Calculated properties

According to harmonic transition-state theory on RPBE//rev-vdW-DF2, SiHCl2* → SiHCl* + Cl* on the Si-terminated tetragonal MoSi2(112) surface (remark: no saddle, as the path falls straight to the products) has a decadic logarithm of the forward rate coefficient in s⁻¹ at 200 °C of 6.9, a decadic logarithm of the forward rate coefficient in s⁻¹ at 300 °C of 7.8, a decadic logarithm of the forward rate coefficient in s⁻¹ at 400 °C of 8.4 and a log10 of the reverse rate constant in s⁻¹ at 300 °C, per site at unit coverages of 5.6.

At the ωB97X-D3(BJ) level, the gas-phase reaction PtF5I + HI → PtF4I2 + HF shows a r(Pt–I) for the bond formed in the first product of 2.54 Å, a Mayer bond order of the first product's new platinum–iodine bond of 0.66, a Pt Hirshfeld charge (first product) of 0.54 e, a newly formed H–F bond distance in product 2 of 0.93 Å and a MBO(H–F) for the new bond in the second product of 0.97.

According to RPBE//rev-vdW-DF2, SiH3N(CH3)2* dissociation to N(CH3)2* and SiH3* on the Si-terminated NbSi2(10-12) surface at a precoverage of 5.2 I nm⁻² (1.53 nm² surface supercell) (remark: the layer rearranges into a higher form than its reference, and a lower one may exist; it binds differently on the clean surface; further bonds break past the saddle) has a transition-state destabilization relative to the clean surface, both energies referenced to the gas (positive = less stable) of 2.49 eV.

According to transition-state theory with Eckart tunneling on PBE0-D3(BJ)//ωB97X-D3(BJ), gas-phase protolytic ligand exchange between PtCl2(CO)2 and (CH3)2NNH2 forming Pt(CH3N(CH3)NH)Cl(CO)2 and HCl (remark: the same calculation in ωB97M-V missed its lab check on rates) has a common logarithm of the high-pressure limiting rate coefficient in cm³ molecule⁻¹ s⁻¹ at 100 °C of -34.2, a common logarithm of the high-pressure limiting rate coefficient in cm³ molecule⁻¹ s⁻¹ at 200 °C of -30.3, a common logarithm of the high-pressure limiting rate coefficient in cm³ molecule⁻¹ s⁻¹ at 300 °C of -27.7 and a common logarithm of the high-pressure limiting rate coefficient in cm³ molecule⁻¹ s⁻¹ at 400 °C of -25.9.

At the r2SCAN on HSE06 geometries level, the beryllium-yttrium pair (Be_Al–Y_Al) in aluminum nitride (AlN) (charge 0, spin 1/2, about C1 symmetry, nucleus: N with 1 Be at 1.83 Å, 2 Al at 1.92 to 1.94 Å and 1 Y at 2.19 Å, with the most spin) (remark: in a test radical the isotropic part was over 25% off the all-electron value) shows an isotropic part of the nitrogen-14 hyperfine tensor of 50.3 MHz and a ¹⁴N anisotropic hyperfine constant b (A∥ = a + 2b) of 31.2 MHz.

At the rev-vdW-DF2 level, a single In-for-Si substitution 2.6 Å under the mixed Si–Ti termination of Ti5Si3(0001) (remark: this method missed its lab check on pure metals; reference state: run without spin, though it may be magnetic) shows a segregation energy ΔE_seg referenced to a like site 5.1 Å beneath the surface (negative values favour this site) of -0.07 eV.

According to DD-RSH-CAM, a silicon interstitial defect in alpha-germanium selenide (remark: this charge state isn't settled) has a shortest Si–Se separation, defect charge -2 of 2.25 Å.

According to r2SCAN, Hf migration by the vacancy mechanism in AuAl2 (space group Fm-3m) (on Al's site, paired with a vacancy of Al) (remark: not checked against measurements) has a vacancy–solute binding energy, positive for attraction of 0.11 eV.

According to LAK on r2SCAN geometries, a Ga atom (bonded to 4 O; 3.65 Å from the defect) at an O vacancy holding one H (charge +1; as H on metal; the missing O was bonded to 1 Ga and 3 Zn; nearest metals Zn at 2.0 Å, Zn at 2.0 Å, Ga at 2.1 Å, Zn at 2.1 Å and Ga at 3.2 Å) in a-Ga-Zn-O (cation ratio Ga:Zn = 1:1) (remark: such values missed their lab check; a learned potential made the glass) has a ⁷¹Ga quadrupolar coupling constant C_Q of 22.4 MHz.

According to transition-state theory on r2SCAN+rVV10, a single tungsten adatom on Cu(100) whose surface layer is a quarter Zn (remark: not checked against measurements; the adatom is metastable, as it's lower once it enters or rearranges the surface; functionals disagree on its spin; the added element's arrangement is assumed) has a hopping rate per path in the easiest direction at 25 °C of 0.74 s⁻¹, a hopping rate per path in the easiest direction at 100 °C of 240 s⁻¹, a hopping rate per path in the easiest direction at 250 °C of 180000 s⁻¹ and a hopping rate per path in the easiest direction at 400 °C of 7e+06 s⁻¹.

At the r2SCAN+rVV10 level, hexafluoroacetylacetone (enol) adsorbed on fluorinated anatase TiO2(101), with 5.2 terminal F and 5.2 bridging F per nm² (non-dissociative adsorption, θ = 0.86 nm⁻²) shows a smallest interatomic distance between non-bonded adsorbate H and surface F atoms of 2.24 Å.

At the optB86b-vdW on r2SCAN geometries level, vacancy-assisted silver migration in iridium monosilicide (IrSi) (space group Pnma) (replacing silicon, paired with a silicon vacancy, b the shortest and c the longest axis) (remark: the same calculation in r2SCAN missed its lab check) shows an Ea for diffusion at constant cv of 0.59 eV.

According to HSE06 on r2SCAN geometries, a Ga atom (bonded to 4 O; 2.80 Å from the defect) at interstitial H (charge -1; as a hydroxyl; nearest metals In at 2.7 Å, Zn at 2.7 Å, Ga at 2.8 Å, Zn at 2.8 Å and Zn at 3.3 Å) in a-InGaZnO (In:Ga:Zn = 5:1:6) (remark: such values missed their lab check; a learned potential made the glass; it may ionize in a larger cell; metals trap two of the electrons, and in HSE06 such forms are almost never as stable as charge +1) has a ⁷¹Ga quadrupolar coupling constant C_Q of 18.5 MHz.

According to HISS, a Si dangling bond (backed by two Si and one O) with added CH3 near the interface of SiO2 on Si0.75Ge0.25(001) strained to Si (0.8 Å into the Si0.75Ge0.25 from interface 2) (remark: one site in one model; the site was built around H, so may be tight; a lower structure may be missing; its depth differs with its charge; not checked against measurements) has a passivation reaction energy (negative if exothermic) exchanging atoms with graphite and H2 molecules (Fermi level at mid-gap of Si0.75Ge0.25) of -0.78 eV and a passivation energy ΔE_pass with CH4 as precursor and 1/2 H2 as by-product (negative = exothermic), EF at midgap of Si0.75Ge0.25 of 0.67 eV.

According to ωB97M-V/SMD//B3LYP-D4, the second transition state in the aqueous cleavage of the Si-Br bond of Si(SiH3)3-Br (a cluster model of silicon after a halogen's etch) by water (2 further explicit waters, in pure water, associative path; at this point: Si-Br breaks and H transfer) has a Wiberg bond order (WBO) of the silicon–bromine bond to the leaving group of 0.23, an IAO charge on the central Si atom of 0.37 e and an IAO charge on the leaving Br of -0.70 e.

According to transition-state theory on r2SCAN+rVV10, the reaction Hf-O + H2 → Hf-H + H-O of one molecule with one Hf-O bond in amorphous La2Hf2O7 (at one 2.15 Å bond picked for a low transition state and for a low product, with the attacked Hf bonded to 6 O, and the leaving O to 2 Hf and 2 La at angles of 90°, 123° and 126° to the bond) (remark: not checked against measurements; a learned potential made the glass; other bonds change too; no tunnelling or back reaction) has a log10 prefactor (s⁻¹, incl. ZPE term, 25 °C) of 13.8, a log10 prefactor (s⁻¹, incl. ZPE term, 400 °C) of 13.3 and a log10 prefactor (s⁻¹, incl. ZPE term, 900 °C) of 13.1.

According to HISS, a normal As–As bond plus 2 extra H atoms near the interface of Al2O3 with As-terminated In0.5Ga0.5As(001) (interface 2: In0.5Ga0.5As(001)/Al2O3, lower In0.5Ga0.5As face, As termination, 1.2 Å into In0.5Ga0.5As) (remark: one site in one model; includes a wider rearrangement of the stack; not checked against measurements) has a binding energy against dissociation into 2 free H atoms (positive = bound), with charge +1 conserved of 4.84 eV.

According to HSE06, a substitutional arsenic impurity at the aluminum site in ordered Ga0.5Al0.5Sb (space group P-4m2) (ordered phase of the alloy) (remark: a charge may not be stable; spin-orbit coupling matters here, and is left out) has a double donor level (+2/+1) above Ev of 0.23 eV and a double donor level (+2/+1) below Ec of 0.87 eV.

According to RPBE at r2SCAN's lattice, a substitutional sulfur impurity at the oxygen site in α-quartz silica (space group P3221) (charge 0, C1 symmetry, atom: the defect's S, with 2 Si as neighbours) has an Einstein wavenumber ν̃_E in the stiffest direction with the remaining atoms held fixed of 478 cm^-1.

According to RPBE on r2SCAN geometries, vacancy-assisted rhodium migration in zirconium carbide (ZrC) (space group Fm-3m) (C sublattice, paired with V_C, rich limits at the elemental references or the onset of spontaneous vacancy formation, other compounds not considered) (remark: the same calculation in r2SCAN missed its lab check; diffusion in real samples may be far faster) has an activation energy of diffusion with equilibrium vacancies, Zr-rich of 2.13 eV and an activation energy of diffusion with equilibrium vacancies, C-rich of 3.00 eV.

At the DD-RSH-CAM level, Na on Y's site in YAG (Y3Al5O12) (space group Ia-3d) (remark: a charge may not be stable; the host's gap may be too wide) shows a double donor level (+2/+1) above Ev of 1.69 eV, a double donor level (+2/+1) below Ec of 6.39 eV, a donor level (+1/0) above Ev of 1.79 eV and a donor level (+1/0) below Ec of 6.29 eV.

According to r2SCAN, Bi migration by the vacancy mechanism in NbC (space group Fm-3m) (on Nb's site, paired with a vacancy of Nb) has a Bader charge on Bi at the saddle point of 0.67 e, a local magnetic moment on Bi in the transition state of 0 μ_B, a relaxation volume ΔV_rel at the transition state of 14.3 Å³ and a shortest Bi-C interatomic distance at the saddle point of 2.23 Å.

At the r2SCAN+rVV10 level, wurtzite AlN with silicon substituted on 6.25% of cation sites and a compensating cation-vacancy concentration of 2.08% of cation sites ((0001) layer under equibiaxial strain of +1%, one Al44Si3N48 special quasi-random cell, domain-wall-free polarity inversion through the h-BN-like layered structure) (remark: not checked against measurements) shows a ferroelectric switching barrier of 337.2 meV per formula unit, an energy offset of the reversed-polarization state from the starting state, without dopant migration of -0.3 meV per formula unit and a Ps along c (ΔP/2) of 132.0 μC cm⁻².

At the transition-state theory with Eckart tunneling on CCSD(T)//ωB97X-D3(BJ) level, Ni(CO)3 + HF → NiHF(CO)3 (gas phase, oxidative addition) (remark: the same calculation in ωB97M-V missed its lab check on rates; a large T1 diagnostic; may be far slower at low pressure; its basis overbinds saddles with such heavy atoms, so the barrier is probably too low) shows a common logarithm of the high-pressure limiting rate coefficient in cm³ molecule⁻¹ s⁻¹ at 100 °C of -32.3, a common logarithm of the high-pressure limiting rate coefficient in cm³ molecule⁻¹ s⁻¹ at 200 °C of -28.1, a common logarithm of the high-pressure limiting rate coefficient in cm³ molecule⁻¹ s⁻¹ at 300 °C of -25.3 and a common logarithm of the high-pressure limiting rate coefficient in cm³ molecule⁻¹ s⁻¹ at 400 °C of -23.3.

According to RPBE on rescaled PBEsol geometries, adsorbed atomic F on the (111) surface of Rh (space group Fm-3m) (unreconstructed, with the B step (close-packed, with a triangular microfacet), on the vicinal (332) surface with terraces 12.3 Å wide, one F per 8.0 Å of step, with F at the step, bonded to 2 Rh of the step's edge) (remark: not checked against measurements) has a ΔE vs. lowest-energy terrace site of -0.40 eV.

According to r2SCAN, the oxygen-silicon pair (O_As–Si_Al) in aluminum arsenide (AlAs) (charge 0, C3v symmetry, atom: the defect's Si, with 3 As as neighbours) has an Einstein wavenumber ν̃_E in the stiffest direction with the remaining atoms held fixed of 276 cm^-1, an Einstein-oscillator wavenumber ν̃_E for one atom vibrating along its second-stiffest axis in an otherwise rigid lattice of 276 cm^-1 and an Einstein wavenumber along the softest principal axis (all other atoms fixed) of 270 cm^-1.

At the transition-state theory with Eckart tunneling on ωB97M-V//ωB97X-D3(BJ) level, the ligand-exchange pathway from BBr3 + Al(CH3)2Cl to BBr2Cl + Al(CH3)2Br in the gas phase (remark: not checked against measurements; overstated, as the saddle lies below the reactants) shows a log10 of the fraction of collisions leading to reaction at 100 °C (high-pressure limit) of -2.9, a log10 of the fraction of collisions leading to reaction at 200 °C (high-pressure limit) of -3.5, a log10 of the fraction of collisions leading to reaction at 300 °C (high-pressure limit) of -3.9 and a log10 of the fraction of collisions leading to reaction at 400 °C (high-pressure limit) of -4.1.

According to harmonic transition-state theory on r2SCAN+rVV10//rev-vdW-DF2, the elementary step Al(C2H5)3* → Al(C2H5)2* + C2H5* on Al3Sc(111) (Al/Sc termination) precovered with 5.2 I per nm² (1.16 nm² surface supercell) (remark: the same calculation in rev-vdW-DF2 missed its lab check on clean surfaces' barriers; the saddle has no imaginary mode on a rigid slab; may be too fast, as any rise to the separated fragments isn't counted) has a decadic logarithm of the forward rate coefficient in s⁻¹ at 200 °C of 6.9, a decadic logarithm of the forward rate coefficient in s⁻¹ at 300 °C of 7.7 and a decadic logarithm of the forward rate coefficient in s⁻¹ at 400 °C of 8.3.

According to r2SCAN on HSE06 geometries, the carbon-zirconium pair (C_O–Zr_Hf) in monoclinic hafnium oxide (space group P21/c) (charge -1, spin 1/2, on the O site with 4 Hf at a mean 2.20 Å, about C1 symmetry, nucleus: Hf with 6 O at 2.04 to 2.27 Å and 1 C at 2.27 Å, 2.27 Å from the atom with the most spin) (remark: this charge is never the stable one; the isotropic part lacks core polarization) has an isotropic hyperfine coupling constant of ¹⁷⁷Hf of 117 MHz and a ¹⁷⁷Hf dipolar HFC A_dip (A∥ = A_iso + 2A_dip) of 16.2 MHz.

At the LAK on r2SCAN geometries level, an O atom (bonded to 3 In; 3.28 Å from the defect) at an O vacancy holding one H (charge -1; as H on metal; the missing O was bonded to 1 In, 1 Ga and 1 Zn; nearest metals Ga at 1.6 Å, In at 1.9 Å, Zn at 1.9 Å, Ga at 3.2 Å and In at 3.5 Å) in amorphous InGaZnO4 (cooled at 3 K/ps) (remark: such values missed their lab check; a learned potential made the glass; metals trap two of the electrons, and in HSE06 such forms are almost never as stable as charge +1; includes a lasting rearrangement of the glass) shows a nuclear quadrupole coupling constant C_Q of ¹⁷O of 4.14 MHz.

At the TASK level, V_O + Cl near the interface of o-HfO2(100) on amorphous SiO2 (at a depth of 0.3 Å in orthorhombic HfO2, measured from interface 1) (remark: one site in one model; includes a wider rearrangement of the stack; the same calculation in HSE06 missed its lab check) shows an ε(+1/-1) above the valence band of orthorhombic-phase HfO2 of 3.93 eV.

According to HSE06, interstitial C near the interface of nitrided SiO2 on the polar faces of 4H-SiC (0.6 Å into the amorphous SiO2 from interface 2, the C face, (000-1), of 4H-SiC against nitrided SiO2, bonded to 1 C + 1 O at charge +2, bonded to 1 C + 1 O + 1 Si at charge -2) (remark: one site in one model; includes a wider rearrangement of the stack; this method missed its lab check) has a +2/0 CTL referenced to the 4H-SiC VBM of 0.29 eV, an ε(+2/0) relative to the conduction band minimum of 4H-SiC, measured downward of 2.85 eV, a thermodynamic charge-state transition energy (+2/0) measured from the valence band top of amorphous SiO2 of 2.56 eV and an Ec − E(+2/0), amorphous SiO2 of 4.91 eV.